First-principles data

| crystal | space group | system | functional | remark | result |
|---|---|---|---|---|---|
| magnesium mercury lead arsenide MgHgPb$_{2}$As$_{4}$ | I-4, no. 82 | -0.5% biaxial strain in the (001) plane | r2SCAN | - | mean atomic volume 29.5 Å3/atom |
| LaPtGeSi | Cmcm, no. 63 | - | PET-OMat-S (machine-learned potential) | - | mean atomic volume 20.5 Å3/atom |
| V$_{8}$CrTa intermetallic | C2/m, no. 12 | - | MACE-MPA-0 (machine-learned potential) | - | lowest zone-center optical phonon frequency (negative if imaginary) 107.5 cm-1 |
| cesium rubidium platinum hydride CsRbPtH$_{4}$ | I-4m2, no. 119 | - | HSE06 | - | electron band mass 0.66 m0 |
| vanadium gallium oxide V$_{7}$Ga$_{2}$O$_{6}$ | C2/m, no. 12 | - | r2SCAN | doubtful: a missing or small moment may come from starting with too little spin, or none | N(E) within ~0.4 eV of E$_{F}$ 0.642 states/eV per atom |
| Mg3ZnIn2P2N8 | P1 | - | AM05 | doubtful | hole effective mass (harmonic mean over directions) 1.306 m0 |
| SiGeSb$_{2}$Se$_{6}$ | R-3, no. 148 | R-3 order with 100% unlike pairs | MACE-MPA-0+D3(BJ) (machine-learned potential) | - | bulk modulus B$_{0}$ 20 GPa |
| GaIn$_{3}$N$_{3}$As | P3m1, no. 156 | - | SevenNet-l3i5 (machine-learned potential) | - | polycrystalline shear modulus in the Voigt-Reuss-Hill approximation 19.91 GPa; Young's modulus E in the Hill approximation 55.52 GPa; C$_{11}$ 107.6 GPa; C$_{12}$ 55.14 GPa; C$_{13}$ 86.11 GPa; C$_{33}$ 171.1 GPa |